First-principles data

reaction Mo(C2H5)Cp2Cl* → MoCp2Cl* + C2H5* on Mo(110) / harmonic transition-state theory on optB88-vdW//rev-vdW-DF2 (remark: the same calculation in rev-vdW-DF2 missed its lab check on barriers; a lower path, on which other bonds change too, may exist) / log10 of the forward rate coefficient in s⁻¹ at 200 °C 4.9 / log10 of the forward rate coefficient in s⁻¹ at 300 °C 6.3 / log10 of the forward rate coefficient in s⁻¹ at 400 °C 7.3 / log10(k_rev/s⁻¹) at 300 °C, per site at unit coverages 1.9